Calculated properties

[r2SCAN+rVV10] Zn5Se4S (I-4), (210) surface: surface energy γ = 0.6 J m⁻²
[DFT (r2SCAN)] Fe9ZnGe2 (I4/mmm), (116) facet: surface energy γ = 1.8 J m⁻²
[r2SCAN+rVV10] ottemannite tin sesquisulfide (Pnma), (001) facet: surface energy γ = 0.2 J m⁻²
[DFT (r2SCAN)] GaSiO3 (P-31m), (10-11) facet: surface energy γ = 1.2 J m⁻²
[DFT (PBEsol)] ThMg (P4/nmm), (001) facet: surface energy γ = 0.8 J m⁻²
[DFT (r2SCAN)] AgBiOSe (P4/nmm), (101) facet: surface energy γ = 0.5 J m⁻²
[r2SCAN+rVV10] Tl2Te3 (dithallium tritelluride) (C2/c), (10-1) facet: surface energy γ = 0.3 J m⁻²
[r2SCAN+rVV10] Rb2Tl4O7 (P-31m), (11-21) facet: surface energy γ = 0.8 J m⁻²